DFT (r2SCAN) run on cubic F6PdTl2 (Fm-3m), (110) surface plane, t_film = 12.1 Å finished: E_surf = 0.15 J m-2
DFT-PBEsol run on rhombohedral Co4Pd (R-3m), (11-20) surface plane, t_film = 5.1 Å finished: E_surf = 2.40 J m-2
DFT (r2SCAN) run on monoclinic AgMnO2 (C2/m), (010) surface plane, t_film = 8.6 Å (remark: not the ground state) finished: E_surf = 1.14 J m-2
r²SCAN+SOC run on hexagonal C2PSiZr4 (P-6m2), (11-20) surface plane, t_film = 5.0 Å (remark: doubtful: it includes the strain energy of another functional's geometry) finished: E_surf = 2.15 J m-2